DFT results

## SrCaMgTeO6 in Cm
HSE results
volume: 12.1 Å³/atom

## TaIn2F8 in C2/m
LDA results
calculated band gap: 0.00 eV

## VZr2 in P6/mmm
HSE results
density of states within about 0.2 eV of the Fermi level: 0.498 states/eV per atom
spin polarisation near the Fermi level: 34.32 %
shear modulus (Hill average): 38.25 GPa
Young's modulus (Hill average): 98.99 GPa
elastic constant C11: 139.0 GPa
elastic constant C12: 32.08 GPa

## Ag4Cd2Si2SeS7 in Pm
r²SCAN results
volume: 22.6 Å³/atom